r2SCAN+SOC predicts that Au6Sn2BiSb3 (Amm2) (remark: doubtful: it includes the strain energy of another functional's geometry) has an E_f of -0.04 eV atom⁻¹.
BEEF-vdW predicts that a two-dimensional (2D) nanosheet of ZnPS₃ (R3̄, rhombohedral) (1 layer) has an E_f of -0.43 eV atom⁻¹.